TaNbN2 (Amm2) (Amm2 order with 42% unlike pairs) was studied in r2SCAN, where its density of states within about 0.4 eV of the Fermi energy equals 0.070 states/eV per atom.

TaSiC2 (P3m1, #156) (+2% isotropic strain within the (0001) plane) was studied in PBE, where its density of states within about 0.4 eV of the Fermi energy equals 0.279 states/eV per atom.

Within SCAN, RuIr3O8 (Cmmm, #65) is found to have a density of states within about 0.4 eV of the Fermi energy of 0.443 states/eV per atom.

Sn2S2SeTe (P3m1, #156) (P3m1 ordered phase, 40% dissimilar pairs) was studied in PBE+D3(BJ), where its density of states within about 0.4 eV of the Fermi energy equals 0.252 states/eV per atom.

Al6N5As (Cm, #8) was studied in AM05, where its density of states within about 0.4 eV of the Fermi energy equals 0.029 states/eV per atom.

Within vdW-DF2, NbSn2 (Fddd, #70) (+1.2% [001] uniaxial strain) is found to have a density of states within about 0.4 eV of the Fermi energy of 0.535 states/eV per atom.

LaRu3Si2 (P6/mmm, #191) (P6/mmm before relaxation) was studied in LDA, where its density of states within about 0.4 eV of the Fermi energy equals 0.830 states/eV per atom.

Within optB88-vdW, La2Ru3Pt3B4 (P6/mmm, #191) (-1% isotropic strain within the (10-10) plane) is found to have a density of states within about 0.4 eV of the Fermi energy of 0.457 states/eV per atom.